Simulation summary

Q: What does DFT-HSE06 give for the Nb-W-Mo compound Nb3WMo2 (Imma, no. 74)?
A: The computed Eg is 0.00 eV.